r2SCAN with semicore states predicts that an O atom (bonded to 1 In and 2 Ga at 1.85 to 2.15 Å) in amorphous InGaZnO4 of low density (5.53 g/cm³) (defect-free, quenched sample 3) (remark: such values missed their lab check; a learned potential made the glass) has an oxygen-17 quadrupolar coupling C_Q of 5.48 MHz.